Computed values

Crystal	Symmetry	System	Functional	Work function [eV]
SnPtGe	F-43m	(110) surface, 8.8 Å film	optB88-vdW	4.5
rhombohedral Ta₃In₂Se₆(101̄1) slab	R32, No. 155	10.1 Å film	PBEsol	4.1
AgSnCrSe3	Cmcm	(010) surface, 14.4 Å film	PBEsol	4.5
Zr2AuGe2	P4/mbm	(100) surface, 6.8 Å film	HSE06	3.4
YZn2Ga2	I4/mmm	(100) surface, 8.1 Å film	HSE06	4.2
L12 VRh₃(311) slab	-	5.7 Å film	HSE12s	4.3
rammelsbergite (NiAs₂)	-	(100) facet, 9.5 Å film	LDA	5.0
rhombohedral K₄PdAs₂(0001) slab	R3̄m, No. 166	9.2 Å film	PBEsol	2.4
tetragonal Au₃AgCu₂(110) slab	P4/mmm, No. 123	8.0 Å film	BEEF-vdW	5.0
Co5GeSi4	P4/m	(101) surface, 9.7 Å film	LDA	4.8
Hf₂O	-	slab cut parallel to the (001) plane, about 8 Å thick, with Zr for the outermost Hf	HSEsol	3.2
CN	-	slab cut parallel to the (010) plane, about 11 Å thick, with Ge for the outermost C	r2SCAN	4.9